pristine Si(100) in the p(2×2) asymmetric-dimer structure, one impact of a neutral 25 eV Br atom, impact along the surface normal, target point offset 0.1 Å from the highest Si, initial lateral distances 0.10 Å to top Si and 1.82 Å to subsurface Si (1.4 Å deep), substrate temperature 0 K, at the time of maximum force on the incident particle / PBEsol on r2SCAN geometries (remark: not checked against measurements; one trajectory, not a mean) / potential energy change ΔE_pot from the resting slab and far-off projectile 4.05 eV
bare α-Al2O3 (0001) slab, one impact of a neutral 25 eV Ar atom, incident along the normal, on a line that passes 0.74 Å from O 0.1 Å below the top and 1.36 Å from Al at the top, slab at 0 K, at the moment of the greatest force on the projectile / PBEsol on r2SCAN geometries (remark: not checked against measurements; one trajectory, not a mean) / potential energy change ΔE_pot from the resting slab and far-off projectile 10.52 eV